PbSnMg$_{2}$PAs$_{3}$ (space group No. 1) by HISS (remark: without LO-TO splitting) => top optical phonon 348 cm-1
SbTe$_{5}$ (space group No. 10), biaxially strained by +3% in the (001) plane, cell otherwise fixed by r²SCAN (remark: without LO-TO splitting) => top optical phonon 144 cm-1